{"compound": "SnCu2O3", "space_group": "#44", "method": "LDA+U", "density of states within about 0.2 eV of the Fermi level [states/eV per atom]": 0.139}